Computed values

At the r2SCAN+rVV10 level, Ag2TeBr6 (R-3, rhombohedral) shows a calculated minimum direct energy gap of 2.18 eV and a calculated Eg^SOC of 1.86 eV. According to r2SCAN meta-GGA, ZrSrN2 (R-3m, rhombohedral) has a calculated minimum direct energy gap of 1.13 eV. At the r2SCAN+rVV10 level, HAsTeO5 (P21/c, monoclinic) shows a calculated minimum direct energy gap of 4.02 eV and a calculated Eg^SOC of 3.92 eV. According to r2SCAN meta-GGA, InGdO3 (P63cm, hexagonal) has a calculated minimum direct energy gap of 2.55 eV.